We ran CCSD(T)//ωB97X-D3(BJ) on dissociative electron attachment to gas-phase Ni(CO)(N2) producing Ni(CO)⁻ and N2 (remark: not checked against measurements; some of this molecule's thresholds have a large triples correction) and found that its thermochemical threshold energy at 0 K is 0.47 eV.